compound; system; method; remark; infrared intensity (per cell, field normal to the surface) [km/mol]
Si (001) (2×1 phase, H-capped elsewhere); band of the antisymmetric deformation of SiH3 bonded to Si (2 modes per cell) at the reacting site after the step Si2H6(g) → Si2H5* + H* (at the two atoms of one dimer (bare Si and bare Si)), 2.4 nm² per periodic cell; r²SCAN+rVV10; "not checked against measurements; this method's intensities are noisy on Si and Ge, and weak ones by twofold or more; the product may have lower forms"; 37